First-principles data

the elementary step acac* → CH3CCHC(CH3)O* + O* on CoAl(110) terminated by both Al and Co (acac: acetylacetonate) was studied in rev-vdW-DF2, where its length of the breaking C-O bond in the transition state equals 1.76 Å, its imaginary frequency of the transition state (magnitude, rigid slab) equals 331 cm⁻¹, its net Bader charge on the adsorbate in the activated complex equals -2.29 e and its zero-point energy contribution to the forward activation barrier equals -0.05 eV.